First-principles data

[r2SCAN+rVV10] ZnTe(110) covered by ZrSiO4(100): work of interfacial separation = 0.725 J m⁻², minimum interfacial distance = 2.04 angstrom, interfacial dipole energy = -0.189 eV
[r2SCAN+rVV10] P63/mmc MoS2(0001) on Pm-3m KMgH3(110): work of interfacial separation = 0.250 J m⁻², minimum interfacial distance = 2.71 angstrom, interfacial dipole energy = 0.0876 eV
[r2SCAN+rVV10] NdS(100) covered by YPt3(100): work of interfacial separation = 2.93 J m⁻², minimum interfacial distance = 2.99 angstrom, work function difference (YPt3 minus NdS) = 2.90 eV
[r2SCAN+rVV10] ZnTe(100) covered by PtSn(10-11) (remark: this method failed a lab check: work of separation): work of interfacial separation = 1.24 J m⁻²
[r2SCAN+rVV10] InGaO3(0001) covered by K2PdCl6(111): work of interfacial separation = 0.317 J m⁻², minimum interfacial distance = 2.74 angstrom, interfacial dipole energy = -0.297 eV
[r2SCAN+rVV10] Nb2AlC(0001) covered by Ni3C(10-14): work of interfacial separation = 5.12 J m⁻², minimum interfacial distance = 2.23 angstrom, work function difference (Ni3C minus Nb2AlC) = -0.0502 eV
[r2SCAN+rVV10] HgF2(110) covered by cubic ZnS(110): work of interfacial separation = 1.47 J m⁻², minimum interfacial distance = 1.96 angstrom, interfacial dipole energy = 0.590 eV
[r2SCAN+rVV10] Pm-3m MgAg(100) on Cmce Bi2TeO6(010) (remark: this method failed a lab check: work of separation): work of interfacial separation = 3.92 J m⁻²
[r2SCAN+rVV10] MnBi(10-11) covered by TiW(100) [bcc (100)]: work of interfacial separation = 3.07 J m⁻², minimum interfacial distance = 2.78 angstrom, work function difference (TiW minus MnBi) = -0.609 eV
[r2SCAN+rVV10] Nb2O5(111) covered by GdNbO4(010): work of interfacial separation = 1.03 J m⁻², minimum interfacial distance = 2.08 angstrom, interfacial dipole energy = -0.110 eV
[r2SCAN+rVV10] 1T'-MoTe2(001) covered by ThTe(111), lattice match 2: work of interfacial separation = 1.35 J m⁻², minimum interfacial distance = 2.99 angstrom, work function difference (ThTe minus MoTe2) = -1.58 eV
[r2SCAN+rVV10] Pm-3m ThRh3(100) on P-3m1 Ag2F(10-10): work of interfacial separation = 2.50 J m⁻², minimum interfacial distance = 2.26 angstrom, work function difference (ThRh3 minus Ag2F) = -1.38 eV